We ran RPBE on the (0001) surface of Hf10Ga3Sb3 (P-62m) and found that its Ead of H using RPBE is -1.36 eV.

We ran r2SCAN on alpha-SrAl2O4 and found that its bulk modulus K is 87 GPa.

When SrLa8Ir4 (C2/m, No. 12) is calculated with r2SCAN, the theoretical density is 7.00 g/cc, the formation energy ΔEcp relative to the most competing phases is 5 meV/atom, the cohesion energy is 5.38 eV per atom and the DOS at EF is 0.81 per eV per atom.

When Zn5Al2S8 (I-4m2, No. 119) is calculated with r²SCAN+rVV10, the theoretical density is 3.56 g/cc, the formation energy ΔEcp relative to the most competing phases is 35 meV/atom and the cohesion energy is 3.75 eV per atom.